Within DFT (r2SCAN), TiCr2H6 (I4/mmm) is found to have a maximum local moment m_max of 2.53 Bohr magnetons, a saturation magnetization of 1.12 T, a magnitude of the spin polarization at the Fermi level of 10 % and an E(lowest non-FM order) − E(FM) of 60 meV per magnetic atom.

Eu2PCl (R-3m) was studied in DFT-PBE, where its mass density equals 5.65 g/cm3, its signed distance to the hull of all other phases (positive above) equals -33 meV per atom, its crystal binding energy relative to isolated atoms equals 3.92 eV atom⁻¹ and its total density of states (TDOS) at EF equals 0.58 per eV per atom.

Within DFT (r2SCAN), Na2SrP4O12 (I-4) is found to have a heat of formation of -2.53 eV atom⁻¹.

RbGd3Cu2O6 (R-3m) was studied in DFT-PBE, where its heat of formation equals -2.42 eV atom⁻¹.

Within r2SCAN+U, NaCoIO6 (P312) is found to have a heat of formation of -0.90 eV atom⁻¹.

Within r2SCAN+U, ZnNi2O4 (Imma) is found to have a maximum local moment m_max of 1.67 Bohr magnetons, a saturation magnetization of 0.00 T and an E(lowest non-FM order) − E(FM) of -102 meV per magnetic atom.

the (112) TaVSi surface (P4/nmm) was studied in DFT (r2SCAN), where its surface energy per unit area equals 2.76 J/m².

Within r2SCAN+U, MnCrO4 (Cmcm) is found to have an incompressibility of 63 GPa.

PtF3 (R-3) was studied in DFT-PBE, where its total magnetic moment per atom equals 0.00 μB/atom. In the lab, it shows a saturation moment per atom of 0.2 μB (LiSbF6 type, 4.2 K, magnetization vs 1/H).

Within DFT (r2SCAN), LiPd2GaO6 (C2/m) is found to have a total magnetic moment per atom of 0.00 μB/atom.

ThSiSe (I4/mmm) was studied in DFT (r2SCAN), where its G equals 59 GPa and its elastic modulus (E) equals 147 GPa.

Within r2SCAN+U+rVV10, Li3CoO4 (P2/c) is found to have a mass density of 3.75 g/cm3 and a signed distance to the hull of all other phases (positive above) of 76 meV per atom.

PbHfS3 (Pnma) was studied in DFT (r2SCAN), where its heat of formation equals -1.36 eV atom⁻¹.

Within r2SCAN0, KBPO4F (Cc) is found to have a calculated min. direct gap of 9.45 eV, a mass density of 2.67 g/cm3 and a signed distance to the hull of all other phases (positive above) of -39 meV per atom.

cubic CoO (Fm-3m) was studied in spin-polarised G0W0@HSE06, where its energy of the lowest unoccupied d state relative to the CBM (G0W0 on HSE06) equals 0.69 eV.

polar LiOsO3 was studied in r2SCAN linear response, mean field, where its T_N^MFA (linear response) equals 883 K.

Within r2SCAN+U, cubic perovskite SrFeO3 (Pm-3m) is found to have a G of 102 GPa and an elastic modulus (E) of 255 GPa.

Be3O2F2 (P-4m2) was studied in r2SCAN+rVV10, where its mass density equals 2.93 g/cm3, its signed distance to the hull of all other phases (positive above) equals 47 meV per atom and its crystal binding energy relative to isolated atoms equals 5.92 eV atom⁻¹.

Within r2SCAN+rVV10, Eu3Mg2P2Br4 (P-3m1) is found to have a V/N of 28.9 Å³/atom.

Within hybrid DFT (HSE06), K4WO4Te (Pm) is found to have a calculated band gap of 3.01 eV.

Within DD-r2SCANH with spin-orbit coupling, AuPS4 (P-1) is found to have an offset of the lowest direct gap above the band gap computed with DD-r²SCANH of 0.48 eV.

KMnHO (Cmce) was studied in r2SCAN+rVV10, where its mass density equals 2.98 g/cm3, its signed distance to the hull of all other phases (positive above) equals -12 meV per atom and its crystal binding energy relative to isolated atoms equals 3.53 eV atom⁻¹.

RaBaFe4O8 (P-31m) was studied in r2SCAN+U, where its mass density equals 5.29 g/cm3.

Within DFT-PBE, cryolite-type Na3YBr6 (P21/c) is found to have a G of 6.9 GPa and an elastic modulus (E) of 18 GPa.

Within DFT (r2SCAN), NiCr2S4 (I41md) is found to have a mass density of 4.04 g/cm3, a signed distance to the hull of all other phases (positive above) of -22 meV per atom and a crystal binding energy relative to isolated atoms of 4.25 eV atom⁻¹.

HgPt2I6 (I4/mcm) was studied in r2SCAN+rVV10, where its heat of formation equals -0.14 eV atom⁻¹.

Within DFT-PBE, LaMgCu2 (Fm-3m) (treated as non-magnetic) is found to have a mass density of 5.83 g/cm3, a crystal binding energy relative to isolated atoms of 3.35 eV atom⁻¹ and a total density of states (TDOS) at EF of 1.07 per eV per atom.

ordered Hg0.5Cd0.5Te (P212121) was studied in r2SCAN+rVV10, where its G equals 11 GPa and its elastic modulus (E) equals 28 GPa.

Within DFT (r2SCAN), PbCu2S2 (I4/mmm) is found to have a heat of formation of -0.33 eV atom⁻¹.

ScMnCo (Imma) was studied in DFT (r2SCAN), where its mass density equals 5.85 g/cm3, its signed distance to the hull of all other phases (positive above) equals -1 meV per atom, its crystal binding energy relative to isolated atoms equals 4.23 eV atom⁻¹ and its total density of states (TDOS) at EF equals 0.56 per eV per atom.

Within DFT (r2SCAN), Tm2S3 (R-3) (remark: 4f levels left out) is found to have a calculated band gap of 2.72 eV. In the lab, Tm2S3 (cubic) shows a band gap of 2.43 eV.

Co2O3 (Immm) (treated as non-magnetic) was studied in r2SCAN+U, where its heat of formation equals -1.03 eV atom⁻¹.